Calculated properties

According to rSCAN, Al2SiTe (space group No. 122) has an average volume per atom of 26.3 Å³/atom.

At the rVV10 level, V2MoTe6 (space group No. 12) (-0.75% [010] uniaxial strain) shows an average volume per atom of 26.1 Å³/atom.

According to HSE06, LiC2O2 (space group No. 12) (under biaxial strain of -1% in the (010) plane) has an average volume per atom of 11.1 Å³/atom.

According to mBEEF, FePtNi (space group No. 107) has an average volume per atom of 12.5 Å³/atom.